Computed values

Calculations on an ultrathin sheet of GeBi2S4 in R-3m, No. 166 (number of layers: 2) with r²SCAN+rVV10 yield a computed smallest direct gap of 1.049 eV.